{"compound": "MAX-phase GaV₂C", "system": "+1% equibiaxial strain in (0001)", "method": "HSE12", "electronic density of states near the Fermi level (within about 0.2 eV) [states/eV per atom]": 0.380, "energy difference ΔE with respect to the unstrained lattice [meV atom⁻¹]": 3.055, "mean in-plane stress σ∥ (positive = tensile) [GPa]": 3.859}
{"compound": "cubic AlFeRu₂", "space_group": "Fm3̄m", "system": "(110) biaxial strain, ε∥ = +1.6%, ε⊥ = 0", "method": "LDA", "remark": "not the ground state", "electronic density of states near the Fermi level (within about 0.2 eV) [states/eV per atom]": 0.782, "average band velocity magnitude at EF [10⁵ m/s]": 3.003, "spin polarization around the Fermi energy [%]": 46.22, "maximum site-projected spin moment [μ_B]": 2.559, "MAE (positive for easy axis) [meV atom⁻¹]": 0.008, "magnetocrystalline anisotropy energy density (positive for an easy axis) [MJ/m³]": 0.096}
{"compound": "PdCo3GeSi3", "space_group": "R3", "system": "at 20 GPa", "method": "HSE06", "electronic density of states near the Fermi level (within about 0.2 eV) [states/eV per atom]": 0.283}
{"compound": "tetragonal AlZn₂Au₄", "space_group": "I4/mmm", "method": "revTPSS", "electronic density of states near the Fermi level (within about 0.2 eV) [states/eV per atom]": 0.292}
{"compound": "HfPd3", "space_group": "Pm-3m", "method": "LAK", "electronic density of states near the Fermi level (within about 0.2 eV) [states/eV per atom]": 0.185, "average band velocity magnitude at EF [10⁵ m/s]": 3.735}
{"compound": "tetragonal Ti₅VTa₄", "space_group": "P4/mmm", "system": "using the Ta₄VMn₅ cell parameters", "method": "PBEsol", "electronic density of states near the Fermi level (within about 0.2 eV) [states/eV per atom]": 1.476}
{"compound": "monoclinic Ag₅Pd₄", "space_group": "C2/m", "method": "MS-PBEl", "electronic density of states near the Fermi level (within about 0.2 eV) [states/eV per atom]": 0.370}
{"compound": "WTiS2Se2", "space_group": "P-6m2", "system": "-1.2% biaxial strain in the (0001) plane", "method": "GFN1-xTB (tight binding)", "remark": "doubtful: it relaxed to a cell whose proportions differ from the given one's by over 8%", "electronic density of states near the Fermi level (within about 0.2 eV) [states/eV per atom]": 0.822, "energy difference ΔE with respect to the unstrained lattice [meV atom⁻¹]": 3.150, "mean in-plane stress σ∥ (positive = tensile) [GPa]": -2.390}
{"compound": "tetragonal MnSi₂", "space_group": "P4/mmm", "method": "PBEsol", "electronic density of states near the Fermi level (within about 0.2 eV) [states/eV per atom]": 0.611, "average band velocity magnitude at EF [10⁵ m/s]": 5.054, "modulus of rigidity (Hill average) [GPa]": 102.0, "Young's modulus (Voigt–Reuss–Hill average) [GPa]": 256.7, "C11 [GPa]": 351.1, "C12 [GPa]": 40.97}
{"compound": "V5IrSi2", "space_group": "P-4m2", "method": "HISS+SOC", "electronic density of states near the Fermi level (within about 0.2 eV) [states/eV per atom]": 0.467}
{"compound": "Ta4IrCu3", "space_group": "Pmmm", "system": "+1.5% uniaxial strain along [010]", "method": "HSE06", "electronic density of states near the Fermi level (within about 0.2 eV) [states/eV per atom]": 0.620, "energy difference ΔE with respect to the unstrained lattice [meV atom⁻¹]": 0.859, "uniaxial tensile stress (negative in compression) [GPa]": 1.373}
{"compound": "hexagonal MoCrC₂", "space_group": "P6̄m2", "method": "r2SCAN", "electronic density of states near the Fermi level (within about 0.2 eV) [states/eV per atom]": 0.256, "average band velocity magnitude at EF [10⁵ m/s]": 4.299, "modulus of rigidity (Hill average) [GPa]": 241.9, "Young's modulus (Voigt–Reuss–Hill average) [GPa]": 591.5, "C11 [GPa]": 617.4, "C12 [GPa]": 208.3}